Calculated properties

Crystal & Space group & Method & Result \\
\hline
strontium molybdenum nitride (Sr3MoN4) & C2/c & r2SCAN & electron effective mass along a direction 2° from the reciprocal axis c* 0.91 mₑ; electron effective mass at 2° from the a axis 1.3 mₑ; electron effective mass along the b axis 1.6 mₑ \\
silver scandium fluoride (Ag3ScF6) & P6322 & r2SCAN & me* in the ab plane 0.59 mₑ; conduction-band effective mass along c 0.63 mₑ \\
cesium lithium aluminum hydride (Cs2LiAlH6) & P-3m1 & r2SCAN & me* in the ab plane 0.43 mₑ; conduction-band effective mass along c 0.48 mₑ \\
cesium potassium tantalum oxide (CsK2TaO4) & I-42m & r2SCAN & me* in the ab plane 0.53 mₑ; conduction-band effective mass along c 0.55 mₑ \\
KMn(SO4)2 & P-1 & r²SCAN+U & electron effective mass at 7° from the a axis 4.2 mₑ; electron effective mass at 16° from the normal to the ac plane 24 mₑ \\
SrSnSi3O9 & P-6c2 & r2SCAN & me* in the ab plane 0.54 mₑ; conduction-band effective mass along c 0.47 mₑ \\
Ta2O3(SeO4)2 & R-3m & r²SCAN+rVV10 & me* in the ab plane 0.51 mₑ \\
Sr5As2OSe & Cmc21 & r²SCAN+rVV10 & conduction-band effective mass along c 0.28 mₑ; electron effective mass along the b axis 0.28 mₑ; conduction-band effective mass along a 0.36 mₑ \\
Eu2H3Cl & P-3m1 & r2SCAN & me* in the ab plane 0.74 mₑ; conduction-band effective mass along c 0.49 mₑ \\
rubidium sodium protactinium selenide (Rb2NaPaSe4) & P2/m & r²SCAN+rVV10 & electron effective mass along the b axis 3.1 mₑ \\
C28H18Cl6 & P-1 & r²SCAN+rVV10 & electron effective mass at 17° from the a axis 2.2 mₑ; effective mass of electrons at an angle of 13° to [1−10] 5.6 mₑ; electron effective mass along a direction 10° from the reciprocal axis c* 19 mₑ \\
AgBSe2 & Pna21 & r2SCAN & conduction-band effective mass along c 0.14 mₑ; electron effective mass along the b axis 0.20 mₑ; conduction-band effective mass along a 0.20 mₑ \\
potassium lithium barium chloride (KLiBaCl4) & P21/m & r²SCAN+rVV10 & electron effective mass along the b axis 0.44 mₑ; effective electron mass at 6° to the c direction 0.55 mₑ; mn* at 6° to the bc-plane normal 0.75 mₑ \\
europium gadolinium vanadium oxide (EuGdV2O8) & I-4m2 & r2SCAN & me* in the ab plane 39 mₑ \\
sodium thallium plutonium selenide (Na3TlPu2Se6) & C2/m & r²SCAN+rVV10 & conduction-band effective mass along a 4.9 mₑ; electron effective mass along the b axis 13 mₑ \\
HoMnO3 (holmium manganite) & P63cm & r²SCAN+U & me* in the ab plane 0.70 mₑ; conduction-band effective mass along c 12 mₑ \\